- Co2 Fe1 Ni1 in P4mm, No. 99: PET-OMat-S (machine-learned potential) elastic constant C44 112.2 GPa, Poisson's ratio (Hill average) 0.291, longitudinal speed of sound in a polycrystal 5.576 km/s, transverse speed of sound in a polycrystal 3.029 km/s, elastic Debye temperature 452.0 K